Within r²SCAN, an O atom (bonded to 3 In; 3.43 Å from the defect) at interstitial H (charge -1; as a hydroxyl; nearest metals Ga at 2.5 Å, In at 2.7 Å, In at 2.9 Å, In at 2.9 Å and Zn at 3.0 Å) in InGaZnO4 in the amorphous phase (remark: such values missed their lab check; a learned potential made the glass; it may ionize in a larger cell; metals trap two of the electrons, and in HSE06 such forms are almost never as stable as charge +1; includes a lasting rearrangement of the glass) is found to have a ¹⁷O C_Q of 4.79 MHz and an electric field gradient asymmetry parameter of 0.77.